DFT results

When ordered Sn₀.₂₅Ge₀.₇₅C (Cm, monoclinic) is calculated with DFT-r2SCAN, the ΔH_mix relative to GeC (Cmmm) and SnC (Cmmm) is 32.98 meV/atom.